Simulation summary

(V_O + F) complex near the SiO2/4H-SiC interface, polar faces, 0.7 Å into a-SiO2 from interface 2, SiO2/4H-SiC(000-1) (C face) by TASK (remark: one site in one model; its depth differs with its charge; the same calculation in HSE06 missed its lab check) => transition level above valence band of 4H-SiC (0/-1) 1.38 eV